When an O atom (bonded to 4 In; 3.98 Å from the defect) at an O vacancy with one H 3.7 Å away (charge +1; as H on metal; the missing O was bonded to 3 In and 2 Zn; the metals nearest to the vacant site are Zn at 2.2 Å, In at 2.2 Å, In at 2.3 Å, In at 2.5 Å and Zn at 2.5 Å) in amorphous InGaZnO_x (In/Ga/Zn molar ratio 2/1/3) is calculated with r²SCAN (remark: not checked against measurements; a learned potential made the glass; without the cell's charged background, about 0.2 eV higher per unit of positive charge; with the core hole its sign may differ), the initial-state O 1s binding-energy shift (relative to its element's mean in the defect-free film) is 0.24 eV and the initial-state O 1s binding-energy shift (relative to the same atom without the defect) is 0.19 eV.
When boron replacing gallium next to beryllium at an interstitial site (B_{Ga}–Be_{i}) in wurtzite GaN in No. 186 (charge 0, C1 but nearly Cs symmetry, local vibrational mode: the 10th highest of 13, in a phonon gap) is calculated with r²SCAN, the share of the mode's kinetic energy (on an N 1.43 Å from the defect's B) is 0.21, the share of the mode's kinetic energy (on the defect's B) is 0.15, the share of the mode's kinetic energy (on an N 1.65 Å from the defect's Be) is 0.13, the share of the mode's kinetic energy (on an N 1.52 Å from the defect's B, the higher in share of 2 such) is 0.11, the share of the mode's kinetic energy (on an N 1.52 Å from the defect's B, the lower in share of 2 such) is 0.10 and the share of the mode's kinetic energy (on the defect's Be) is 0.07.
We ran ωB97M-V//r²SCAN+rVV10 on the reaction Mn(CF3COO)* + Cl* → Mn vacancy + MnCl(CF3COO)(g) at a top Mn atom (originally bonded to 5 Cl) on (10-14) facet of MnCl2 (1.58 nm² surface cell) (remark: not checked against measurements) and found that its desorption energy of the etch product is 3.15 eV.
We ran PBEsol on the band of the torsion of CH3 bonded to N (mixed with the skeletal bend at Hf bonded to five N; rock of CH3 bonded to N; one mode per cell) at the reacting site after the step N-H* + Hf(NMe2)4 → N-Hf(NMe2)3* + HNMe2 on AlN(10-10) slab with a single H adsorbed on every top-layer N and a single NH2 on every top-layer Al (cell area 0.9 nm²) (remark: not checked against measurements; the product may have lower forms; less sure, as it couples to atoms that were held; rough, from few k-points) and found that its infrared intensity (per cell, summed over both in-plane directions) is 24 km/mol.
We ran HSE06 on r²SCAN geometries on AlAs (F-43m) with C on 6.25% of the Al sites (1.4×10²¹ cm⁻³) (periodic array of neutral dopants, at the undoped r2SCAN lattice, no spin-orbit coupling) (remark: not checked against measurements) and found that its theoretical mean energy of the majority-spin impurity band in the gap (above the valence band edge) is 1.36 eV, its theoretical bottom of the majority-spin impurity band in the gap (above the valence band edge) is 1.00 eV, its theoretical top of the majority-spin impurity band in the gap (above the valence band edge) is 1.46 eV, its filling of the majority-spin impurity band in the gap is 93 %, its share on C of the majority-spin impurity band in the gap is 23 % and its share on C's neighbors of the majority-spin impurity band in the gap is 41 %.
We ran r²SCAN+rVV10 on TiI4/NH-terminated TiN(111), NH filling the next N layer (intact molecule, surface coverage 1.08 nm^-2) (remark: an idealized termination) and found that its shortest hydrogen bond (N-H···I, from the surface's H to the acceptor) is 2.79 Å and its largest change in I-Ti bond length on adsorption is 0.104 Å.
We ran PBEsol ΔSCF on r²SCAN+rVV10 geometries on an O atom (bonded to C and Al; accepting an H bond from N) of intact adsorbed AlMe2(OiPr) on Si(100)-(2×1):H,NH2 with one of each on every dimer and all NH2 along the same edge of the row (adsorption density 0.85 nm⁻²) (remark: its lab check passed, but had no case like this) and found that its core-level O 1s binding energy (from the vacuum level of the adsorbate-free surface, calibrated to one measured line) is 534.77 eV.
We ran LC-ωPBE-D3(BJ)/SMD//B3LYP-D4 on the aqueous NbO(OH)2-ONbO(OH)2 + HF2⁻ reaction (Nb–O cleavage, Nb2O5 cluster model) (3 addl. explicit H2O, 1 M etchant, alt. path (not lowest found), ligand association at the metal first) (remark: this method missed its lab check; rough, as a constrained structure stands in for a saddle; the metal has fewer neighbors than in many solids, so may react far more easily than its film; the metal may hold too few waters; ωB97M-V's barriers on metals are below measured ones; forms with a further bridge, which can be much lower, were left out) and found that its Gibbs energy barrier at 25 °C (largest rise from the reactants or any minimum reached first) is 53.1 kJ/mol.
We ran LAK with a full core hole on r²SCAN geometries on an O atom (neighbours Ga at 1.85 Å (which has 4 O), Ga at 1.88 Å (4 O), Ga at 1.92 Å (5 O)) in glassy Ga2O3 (sample 8, generated by quenching, no defect introduced, smeared by 1 eV, energy axis anchored to the peak position measured for ZnO) (remark: not checked against measurements; a learned potential made the glass) and found that its peak cross-section of the O K-edge absorption (1st of 4 peaks) is 1.09 Mb, its peak cross-section of the O K-edge absorption (2nd of 4 peaks) is 1.11 Mb, its peak cross-section of the O K-edge absorption (3rd of 4 peaks) is 1.03 Mb and its peak cross-section of the O K-edge absorption (4th of 4 peaks) is 0.32 Mb.
We ran rev-vdW-DF2 on Sn in place of one Ti atom 0.8 Å below the Si/Ti-terminated TiSi(210) surface (axes b < c < a, Sn relaxes off the site) (remark: this method missed its lab check on pure metals) and found that its substitution energy (Sn taken from solid α-Sn, Ti returned to solid Ti) is 2.16 eV and its segregation energy (from the like site 5.1 Å deep, negative if this site is favored) is -2.40 eV.
When a free-standing (101) slab of tetragonal (P42/nmc) ZrO2 with 6 cation layers (indices referred to a 3.6 × 3.6 × 5.2 Å cell, clean surfaces, 2 In substituting for Zr and 1 O vacancy per 45 Å² surface cell, dopants in the second cation layer from the surface) is calculated with r²SCAN+rVV10 (remark: not checked against measurements), the mean effective coordination number of In is 6.25, the mean bond length of In is 2.211 Å, the mean Bader charge of In is 2.01 e, the shortest distance from In to In is 3.60 Å, the shortest distance from In to O vacancy is 4.09 Å and the mean change in the bond vectors far from the dopants is 0.03 Å.
We ran r²SCAN on wurtzite Al0.67Sc0.33N with Y on 16.7% of the cation sites ((0001) film at -2% biaxial strain, one quasi-random Al24Sc16Y8N48 cell, uniform polarization reversal through the layered hexagonal structure) (remark: the same calculation in r2SCAN+rVV10 missed its lab check; real films switch at far lower fields) and found that its intrinsic coercive field from the path's steepest slope (forward) is 27.9 MV/cm and its intrinsic coercive field from the path's steepest slope (backward) is 27.6 MV/cm.
We ran r²SCAN+rVV10 on an O atom (bonded to 3 Al of the surface; one of 2 alike) of the adsorbed product of the step O2 → O* + O* (O2 dissociates at its O-O bond) on clean Al(111) (adsorption density 0.91 nm⁻²) (remark: the product may have lower forms) and found that its shortest bond length O-Al (to the surface) is 1.82 Å, its longest bond length O-Al (to the surface) is 1.84 Å and its height above the adsorbate-free surface's top heavy atom is 0.8 Å.
When titanium replacing hafnium next to yttrium replacing hafnium (TiHf–YHf) in monoclinic HfO2 in No. 14 (charge 0, spin 1/2, about C1 symmetry, nucleus: Hf with 7 O at 2.01 to 2.28 Å, 2.16 Å from the atom with the most spin) is calculated with PBEsol on HSE06 geometries (remark: a lower, rearranged state exists; the isotropic part lacks core polarization), the isotropic ¹⁷⁷Hf hyperfine coupling a is -12.1 MHz and the axial ¹⁷⁷Hf hyperfine coupling b (A∥ = a + 2b) is 0.80 MHz.
We ran harmonic transition-state theory on optB88-vdW//rev-vdW-DF2 on the reaction SiCH3* + H* → CH4* + Si* on Si-terminated tetragonal MoSi2(112) precovered with 14.5 O per nm² (surface cell area 1.24 nm²) (remark: the same calculation in rev-vdW-DF2 missed its lab check on clean surfaces' barriers; the surface itself rearranges; the layer rearranges into a higher form than its reference, and a lower one may exist; the layer has a lower arrangement that the search missed; may include a further rebuilding of the surface) and found that its log10 of the backward rate constant in s⁻¹ (300 °C, per site at unit coverages) is -4.6.
When C2H6 on a chlorinated rutile TiO2(110) slab with 2.6 terminal and 2.6 bridging Cl per square nanometre (intact molecule, surface coverage 0.87 nm^-2) is calculated with ωB97M-V//r²SCAN+rVV10 (remark: not checked against measurements; depends on the slab's thickness), the adsorption energy (negative if bound) is -0.55 eV.
When a free-standing Hf0.5Zr0.5O2 slab (parent phase: polar orthorhombic Pca21, orientation: (100), cation layers: 6) (polarization along c, Hf and Zr in alternating planes, 1×2 cell, clean surfaces, 1 Mg substituting for Hf and 1 O vacancy per 51 Å² cell, dopants in the central layers) is calculated with r²SCAN+rVV10 (remark: not checked against measurements; the doped film is only metastable), the mean effective coordination number of Mg is 4.8, the mean bond length of Mg is 2.051 Å, the mean Bader charge of Mg is 1.70 e, the shortest distance from Mg to O vacancy is 2.35 Å and the mean change in the bond vectors far from the dopants is 0.09 Å.
When oxygen on a lattice site next to sulfur on a lattice site (OC–SC) in diamond (C) (charge +1, spin 1/2, about Cs symmetry, nucleus: C with 4 C at 1.53 to 1.55 Å, 2.34 Å from the atom with the most spin) is calculated with PBEsol on HSE06 geometries, the isotropic ¹³C hyperfine coupling a is 18.1 MHz, the axial ¹³C hyperfine coupling b (A∥ = a + 2b) is 2.43 MHz and the net spin on the atom (in its Voronoi cell) is 0.021 electrons.
When an O vacancy near the interface of SiO2 on the (0001) and (000-1) faces of 4H-SiC (5.2 Å into the amorphous SiO2 from interface 1, the Si face, (0001), of 4H-SiC against SiO2, total charge +1, reaction: Si-H-Si → Si-Si + H on a nearby anion) is calculated with r²SCAN + transition-state theory with a kT/h prefactor (remark: one path at one site in one model; not checked against measurements), the log10 of the zero-point-corrected forward rate per second (at 125 °C) is -17.7 and the log10 of the zero-point-corrected forward rate per second (at 400 °C) is -5.0.
We ran r²SCAN on a free-standing 1.86 nm thick (110) film of CoSi in P213 (36 atomic layers, both faces Si-terminated and cut 0.58 Å above the next Co/Si layer) (remark: not checked against measurements; magnetic here, unlike the bulk, perhaps spuriously) and found that its excess energy over the bulk crystal (0 K) is 0.148 eV/atom and its excess energy per nominal surface area (0 K) is 2.10 J/m².
We ran r²SCAN on an H atom (neighbours Ga at 1.68 Å (which has 4 O), Zn at 1.86 Å (4 O); nearest O at 2.44 and 2.47 Å) at interstitial H (charge -1; as H on metal; nearest metals Ga at 1.7 Å, Zn at 1.9 Å, Zn at 2.6 Å, Ga at 3.1 Å and Ga at 3.3 Å) in amorphous InGaZnO_x (In/Ga/Zn molar ratio 1/4/1) (remark: such values missed their lab check, which had only other elements; a learned potential made the glass; usually not the lowest form at this charge) and found that its quadrupole coupling C_Q of ²H is 0.041 MHz and its field-gradient asymmetry η is 0.54.
We ran RPBE//r²SCAN+rVV10 on the etch step (*Ge)2GeBr2 + H2O(g) → (*Ge)GeBr2(OH) + *GeH (H2O breaking the Ge-Ge back bond; once the site has reacted with 1 Br2) on Ge(111) covered by 1 ML Br (one per top Ge atom) (1.25 nm² surface cell) (remark: not checked against measurements; an adsorbed atom starts beneath the surface; includes the strain of a crowded layer; other bonds change too) and found that its reaction energy (from the separated reactants to the product) is -3.37 eV.
When a W atom (in Cl3W; bonded to 3 Cl, and to 3 O of the surface) of the adsorbed product of the step O-H* + O-WCl4* → (O)2WCl3* + HCl (earlier: WCl5 binds at O-H and loses Cl as HCl) on hydroxylated α-Al2O3(0001) slab carrying 15.3 bridging OH groups per square nanometer of surface (adsorption density 0.73 nm⁻²) is calculated with r²SCAN+rVV10 (remark: the product may have lower forms), the shortest bond length W-Cl is 2.29 Å, the longest bond length W-Cl is 2.46 Å, the shortest bond length W-O (to the surface) is 1.82 Å, the longest bond length W-O (to the surface) is 2.19 Å and the height above the adsorbate-free surface's top heavy atom is 1.2 Å.
We ran r²SCAN on HSE06 geometries on fluorine replacing oxygen next to a silicon-on-hafnium antisite (FO–SiHf) in zircon-type HfSiO4 (charge +2, spin 1/2, about C1 symmetry, nucleus: O with 1 Si at 1.67 Å and 1 Hf at 2.15 Å, with the most spin) and found that its quadrupole coupling eQVzz/h of ¹⁷O is -10.0 MHz and its net spin on the atom (in its Voronoi cell) is 0.622 electrons.